First-principles data

Q: What does DFT (r2SCAN) give for an O atom (neighbours Ga at 1.85 Å (which has 3 O), Zn at 2.02 Å (4 O), In at 2.20 Å (5 O), Zn at 2.29 Å (4 O); 2.61 Å from the defect) at an O vacancy (charge +1; the missing O was bonded to 1 In, 1 Ga and 1 Zn; nearest metals Ga at 1.9 Å, Zn at 2.3 Å, In at 2.5 Å, Zn at 3.2 Å and In at 3.4 Å) in amorphous InGaZnO4 (remark: not checked against measurements; a learned potential made the glass; it may ionize in a larger cell; this form is never the stable one in HSE06)?
A: The contact hyperfine parameter for O-17 is -76.0 MHz, the smallest-magnitude principal component of the oxygen-17 hyperfine interaction is -66.0 MHz, the intermediate-magnitude principal component of the oxygen-17 hyperfine interaction is -67.0 MHz and the ¹⁷O hyperfine coupling A$_{zz}$ (largest-magnitude principal value) is -94.0 MHz.